- CH3CH2O adsorbed on Ir(111) precovered with 1.9 (EtCp) per nm², 1.61 nm² cell: rev-vdW-DF2 shortest bond from adsorbate O to surface Ir 2.03 Å, longest C-H bond length within the adsorbate 1.12 Å, C-C bond length within the adsorbate 1.52 Å, C-O bond length within the adsorbate 1.40 Å